crystal  case  method  remark  result
In-Ga-O in the amorphous phase (In:Ga at. ratio 1:5)  O atom (of those within 4 Å) whose 1s level changes most at an O vacancy (charge 0)  r2SCAN ΔSCF  not checked against measurements; a learned potential made the glass; some sites include a lasting rearrangement of the glass  core-level O 1s binding-energy shift (relative to its element's mean in the defect-free film, mean over 32 sites) -0.17 eV; core-level O 1s binding-energy shift (relative to its element's mean in the defect-free film, lowest of 32 sites) -1.40 eV; core-level O 1s binding-energy shift (relative to its element's mean in the defect-free film, highest of 32 sites) 1.00 eV; scatter (1σ) of the core-level O 1s binding-energy shift (over 32 sites) 0.59 eV; core-level O 1s binding-energy shift (relative to its element's mean in the defect-free film, mean over the 4 sites where it's bonded to 2 Ga) -1.10 eV; core-level O 1s binding-energy shift (relative to its element's mean in the defect-free film, mean over the 15 sites where it's bonded to 3 Ga) 0.14 eV
amorphous phase of In-Ga-Zn-O with 2:1:3 cation stoichiometry  O atom (neighbours Zn at 2.10 Å (which has 5 O), In at 2.19 Å (5 O), In at 2.21 Å (5 O), In at 2.48 Å (6 O), In at 2.53 Å (6 O)), defect-free, quenched sample 7  HSE06 ΔSCF on r2SCAN geometries  not checked against measurements; a learned potential made the glass  core-level O 1s binding-energy shift (relative to its element's mean in the defect-free film) -0.09 eV
fluorinated wurtzite ZnO(10-10), with 11.9 F per nm²  O atom (in C5HF6O2; bonded to C, and to Zn of the surface) of reacted hexafluoroacetylacetone (enol) (split into C5HF6O2 (on Zn) and H (on O)), coverage 0.75 per nm²  HSE06 ΔSCF on r2SCAN+rVV10 geometries  not checked against measurements; the surface is metastable, as it has a lower form; other products may be lower  core-level O 1s binding-energy shift (relative to O bonded to C in gaseous Hhfac) -0.57 eV
amorphous Ga-Zn oxide (Ga:Zn = 1:5)  O atom (of a hydroxyl; neighbours Zn at 1.92 Å (which has 4 O), Zn at 1.95 Å (4 O); H at 0.991 Å; 0.99 Å from the defect) at interstitial H (charge +1; as a hydroxyl; nearest metals Zn at 2.5 Å, Zn at 2.5 Å, Zn at 2.6 Å, Zn at 2.8 Å and Zn at 2.9 Å)  HSE06 ΔSCF on r2SCAN geometries  a learned potential made the glass; includes a lasting rearrangement of the glass; without the cell's charged background, about 0.2 eV higher per unit of positive charge  core-level O 1s binding-energy shift (relative to its element's mean in the defect-free film) 1.07 eV
Si₄O₅N₂ on (001) silicon  O atom (bonded to 3 Si at 1.73 to 1.80 Å; 0.2 Å from the defect's centre; 2.0 Å into the amorphous Si4O5N2 from the interface) at an N vacancy (charge +1; 1.9 Å into the amorphous Si4O5N2 from the interface) in a stack  HSE06 ΔSCF  atoms' shifts narrowly missed their lab check; one small model of the interface; atoms move off their sites  core-level O 1s binding-energy shift (relative to the mean line inside the amorphous Si4O5N2 without the defect) 1.60 eV
non-crystalline ZrO₂ layer over a non-crystalline Al₂O₃ underlayer  O atom (bonded to 3 Zr at 2.04 to 2.21 Å; 2.0 Å from the defect's centre; 1.0 Å into the amorphous ZrO2 from the interface) at an O vacancy (charge +1; spin moment 1 μB; 1.8 Å into the amorphous ZrO2 from the interface) in a stack  r2SCAN ΔSCF on HSE06 geometries  atoms' shifts narrowly missed their lab check; one small model of the interface; the mean of any spin-split line  core-level O 1s binding-energy shift (relative to the mean line inside the amorphous ZrO2 without the defect) 0.47 eV
hydroxylated monoclinic HfO₂(-111) surface (2.3 terminal OH/nm², 2.3 bridging OH/nm²)  O atom (in C6H15O3Ti; bonded to C and Ti, and to Hf of the surface) of the adsorbed product of the step O-Ti(OiPr)3* + H2O → O-Ti(OH)(OiPr)2* + iPrOH (earlier: Ti(OiPr)4 binds at O-H and loses OiPr as iPrOH), coverage 0.76 per nm²  PBEsol ΔSCF on r2SCAN+rVV10 geometries  not checked against measurements; the product may have lower forms  core-level O 1s binding-energy shift (relative to O bonded to C and Ti in gaseous Ti(OiPr)4) 0.14 eV
amorphous phase of In-Ga-Zn-O with 2:3:1 cation stoichiometry  O atom (of a hydroxyl; neighbours Ga at 1.89 Å (which has 4 O), Ga at 1.92 Å (5 O); H at 0.972 Å; 0.97 Å from the defect) at interstitial H (charge -1; as a hydroxyl; nearest metals Ga at 2.6 Å, Ga at 2.6 Å, Ga at 2.8 Å, Ga at 3.4 Å and Zn at 3.4 Å)  HSE06 ΔSCF on r2SCAN geometries  a learned potential made the glass; it may ionize in a larger cell; metals trap two of the electrons, and in HSE06 such forms are almost never as stable as charge +1; without the cell's charged background, about 0.2 eV higher per unit of positive charge  core-level O 1s binding-energy shift (relative to its element's mean in the defect-free film) 2.32 eV
amorphous In-Ga oxide (In:Ga = 3:1)  O atom (neighbours In at 2.10 Å (which has 4 O), In at 2.17 Å (4 O), In at 2.18 Å (6 O), In at 2.25 Å (7 O); 2.7 Å from the defect) at an O vacancy (charge 0; the missing O was bonded to 4 In; nearest metals In at 1.7 Å, In at 2.2 Å, In at 2.4 Å, In at 2.8 Å and In at 3.3 Å)  HSE06 ΔSCF on r2SCAN geometries  not checked against measurements; a learned potential made the glass; it may ionize in a larger cell  core-level O 1s binding-energy shift (relative to its element's mean in the defect-free film) 0.16 eV
Ru(0001), with a quarter layer of O in hcp hollows (2×2)  O atom (in C12H9Co2O6; bonded to C, and to Ru of the surface; O-C 1.24 Å, O-surface Ru 2.19 Å; one of 2 alike) of reacted dicobalt hexacarbonyl tert-butylacetylene (split into C12H9Co2O6 (on O and Ru) and H (on Ru)), coverage 0.57 per nm²  RPBE ΔSCF on r2SCAN+rVV10 geometries  not checked against measurements; other products may be lower  core-level O 1s binding-energy shift (relative to O bonded to C in gaseous CCTBA, after adding the adsorbate-free surface's work function) -3.41 eV
amorphous Al₂O₃ film on a β-Ga₂O₃(-201) substrate  O atom (bonded to 3 Al at 1.73 to 1.87 Å; 2.4 Å from the defect's centre; 2.0 Å into the amorphous Al2O3 from the interface) at an O vacancy (charge +2; 1.0 Å into the amorphous Al2O3 from the interface) in a stack  r2SCAN ΔSCF on HSE06 geometries  atoms' shifts narrowly missed their lab check; one small model of the interface; the glass has partly ordered; includes this model's interface dipole  core-level O 1s binding-energy shift (relative to the mean line inside the β-Ga2O3 without the defect) 1.46 eV
Si₀.₅Ge₀.₅(100) with Si–OH and Ge–H on every dimer, alternating sides along the dimer row  O atom (in CO; bonded to C) of reacted CO (inserted into a surface Ge-Si bond), coverage 0.82 per nm²  PBEsol ΔSCF on r2SCAN+rVV10 geometries  not checked against measurements; one random arrangement of the alloy; other products may be lower; less sure, as electrons probably drifted into a level that the hole pulls down  core-level O 1s binding-energy shift (relative to O bonded to C in gaseous CO) -7.33 eV
non-crystalline Al₂O₃ layer over a non-crystalline InGaZnO₄ underlayer  O atom (bonded to 1 Ga at 1.97 Å, 1 Zn at 2.09 Å and 2 In at 2.11 to 2.45 Å; 1.2 Å from the defect's centre; 6.8 Å into the amorphous InGaZnO4 from the other interface) at an O vacancy (charge +2; 6.4 Å into the amorphous InGaZnO4 from the interface) in a stack  HSE06 ΔSCF  atoms' shifts narrowly missed their lab check; one small model of the interface; includes a wider rearrangement of the stack; atoms move off their sites; the defect has rebonded away from its first site  core-level O 1s binding-energy shift (relative to the mean line inside the amorphous InGaZnO4 without the defect) 1.03 eV
hydroxylated hexagonal La₂O₃(0001) with a surface OH concentration of 10.0 × 10¹⁴ cm⁻²  surface O atom (bonded to 3 La, and to Al of the adsorbate; 0.8 Å below the adsorbate-free surface's top heavy atom) beside the adsorbed product of the step O-AlEt2* + H2O → O-AlEt(OH)* + C2H6 (earlier: AlEt3 monomer binds at O-H and loses Et as C2H6), coverage 0.83 per nm²  PBEsol ΔSCF on r2SCAN+rVV10 geometries  its lab check passed, but had no case like this; one of several forms of this termination; the surface is metastable, as it has a lower form; the substrate's O line converged slowly; the product may have lower forms; a little less sure, as it converged slowly  core-level O 1s binding-energy shift (relative to the substrate's own line) 0.70 eV
HfO₂ on Si(110) with an interfacial SiO₂ layer  O atom (bonded to 2 Si at 1.60 Å with an angle of 153°; 2.3 Å from the defect's centre; 1.9 Å into the amorphous SiO2 from the SiO2/HfO2 interface nearest the channel's lower face) at interstitial H (charge -1; 0.6 Å into the amorphous SiO2 from the SiO2/HfO2 interface nearest the channel's lower face) in a stack  r2SCAN ΔSCF on HSE06 geometries  atoms' shifts narrowly missed their lab check; one small model of the interface  core-level O 1s binding-energy shift (relative to the mean line inside the amorphous SiO2 on the channel's upper face without the defect) -0.58 eV
InGaZnO₄ (amorphous, 6.9 surface OH per nm²)  O atom (in ClHInO; bonded to H and In, and to Ga of the surface; donating an H bond to O) of the adsorbed product of the step O-InCl2* + H2O → O-InCl(OH)* + HCl (earlier: InCl3 monomer binds at O-H and loses Cl as HCl), coverage 0.86 per nm²  r2SCAN ΔSCF on r2SCAN+rVV10 geometries  not checked against measurements; one small patch, and a learned potential made the glass; the surface is metastable, as it has a lower form; the product may have lower forms  core-level O 1s binding-energy shift (relative to O bonded to 2 H in gaseous H2O) -4.08 eV; initial-state part of the O 1s shift (relative to O bonded to 2 H in gaseous H2O) -0.60 eV; final-state (screening) part of the O 1s shift (relative to O bonded to 2 H in gaseous H2O) -3.48 eV
amorphous phase of In-Ga-Zn-O with 1:1:4 cation stoichiometry  O atom (of those within 4 Å) whose 1s level changes most at interstitial H (charge -1)  r2SCAN ΔSCF  not checked against measurements; a learned potential made the glass; without the cell's charged background, about 0.2 eV higher per unit of positive charge; some sites include a lasting rearrangement of the glass; most sites probably have a lower form  core-level O 1s binding-energy shift (relative to its element's mean in the defect-free film, mean over 24 sites) -0.38 eV; core-level O 1s binding-energy shift (relative to its element's mean in the defect-free film, lowest of 24 sites) -1.17 eV; core-level O 1s binding-energy shift (relative to its element's mean in the defect-free film, highest of 24 sites) 0.82 eV; core-level O 1s binding-energy shift (relative to its element's mean in the defect-free film, mean over the 3 sites where it's bonded to 1 Ga and 3 Zn) 0.11 eV; core-level O 1s binding-energy shift (relative to its element's mean in the defect-free film, mean over the 3 sites where it's bonded to 1 In, 1 Ga and 1 Zn) -0.19 eV
non-crystalline SiO₂ layer over a non-crystalline InGaZnO₄ underlayer  O atom (bonded to 1 H at 1.03 Å and 2 Si at 1.72 to 1.74 Å; bonded to the added H; 3.4 Å into the amorphous SiO2 from the interface) at interstitial H (charge +1; 4.1 Å into the amorphous SiO2 from the interface) in a stack  PBEsol ΔSCF on HSE06 geometries  atoms' shifts narrowly missed their lab check; one small model of the interface  core-level O 1s binding-energy shift (relative to the same atom without the defect) 2.98 eV; initial-state part of the O 1s shift (relative to the same atom without the defect) 2.93 eV; final-state (screening) part of the O 1s shift (relative to the same atom without the defect) 0.05 eV
GaN(0001)–Al₂O₃ interface structure  O atom (bonded to 3 Al at 1.72 to 1.87 Å; 3.0 Å from the defect's centre; 2.9 Å into the amorphous Al2O3 from the interface at the Ga face (0001) of GaN) at interstitial H (charge -1; 4.2 Å into the amorphous Al2O3 from the interface at the Ga face (0001) of GaN) in a stack  PBEsol ΔSCF on HSE06 geometries  atoms' shifts narrowly missed their lab check; one small model of the interface; the glass has partly ordered  core-level O 1s binding-energy shift (relative to the same atom without the defect) -0.47 eV; initial-state part of the O 1s shift (relative to the same atom without the defect) -0.44 eV; final-state (screening) part of the O 1s shift (relative to the same atom without the defect) -0.03 eV
HfO₂/SiO₂ gate stack on Si₀.₇₅Ge₀.₂₅(001) biaxially strained to Si  O atom (bonded to 2 Si at 1.61 to 1.62 Å with an angle of 152°; 3.0 Å from the defect's centre; 2.4 Å into the amorphous SiO2 from the Si0.75Ge0.25/SiO2 interface at the channel's upper face) at a Si dangling bond (backed by one Ge, one O and one Si) with added S (charge -1; 0.2 Å into the Si0.75Ge0.25 from the Si0.75Ge0.25/SiO2 interface at the channel's upper face) in a stack  PBEsol ΔSCF on HSE06 geometries  atoms' shifts narrowly missed their lab check; one small model of the interface; the alloy is an ordered stand-in  core-level O 1s binding-energy shift (relative to the mean line inside the amorphous SiO2 on the channel's upper face without the defect) -0.48 eV; initial-state part of the O 1s shift (relative to the mean line inside the amorphous SiO2 on the channel's upper face without the defect) -0.35 eV; final-state (screening) part of the O 1s shift (relative to the mean line inside the amorphous SiO2 on the channel's upper face without the defect) -0.13 eV
Al2O3 on 4H-SiC(0001)  O atom (bonded to 3 Al at 1.74 to 1.92 Å; 2.2 Å from the defect's centre; 5.0 Å into the amorphous Al2O3 from the interface at the Si face (0001) of 4H-SiC) at an O vacancy (charge +2; 5.3 Å into the amorphous Al2O3 from the interface at the C face (000-1) of 4H-SiC) in a stack  HSE06 ΔSCF  atoms' shifts narrowly missed their lab check; one small model of the interface; includes a wider rearrangement of the stack; not converged with the cell's size  core-level O 1s binding-energy shift (relative to the same atom without the defect) 0.86 eV
nitrided SiO2 on the polar faces of 4H-SiC  O atom (bonded to 1 C at 1.43 Å and 1 Si at 1.62 Å with an angle of 135°; 2.6 Å from the defect's centre; 0.6 Å into the amorphous SiO2 from the interface at the C face (000-1) of 4H-SiC) at interstitial H (charge +1; at the interface at the C face (000-1) of 4H-SiC) in a stack  r2SCAN ΔSCF on HSE06 geometries  atoms' shifts narrowly missed their lab check; one small model of the interface  core-level O 1s binding-energy shift (relative to the same atom without the defect) 0.56 eV
non-crystalline HfO₂ layer over a non-crystalline Al₂O₃ underlayer  O atom (bonded to 3 Hf at 2.04 to 2.16 Å; 5.1 Å from the defect's centre; 5.8 Å into the amorphous HfO2 from the other interface) at an O vacancy (charge -2; spin moment 2 μB; 5.1 Å into the amorphous HfO2 from the interface) in a stack  HSE06 ΔSCF  atoms' shifts narrowly missed their lab check; one small model of the interface; the mean of any spin-split line; includes a wider rearrangement of the stack  core-level O 1s binding-energy shift (relative to the same atom without the defect) -0.35 eV
non-crystalline HfO₂ layer over a non-crystalline SiO₂ underlayer  O atom (bonded to 1 O at 1.45 Å, 1 Si at 1.75 Å and 1 Hf at 2.33 Å; bonded to the added O; 1.7 Å into the amorphous SiO2 from the interface) at interstitial O (charge 0; 2.2 Å into the amorphous SiO2 from the interface) in a stack  r2SCAN ΔSCF on HSE06 geometries  atoms' shifts narrowly missed their lab check; one small model of the interface; a final state kept from drawing electrons into an empty level  core-level O 1s binding-energy shift (relative to the same atom without the defect) 1.49 eV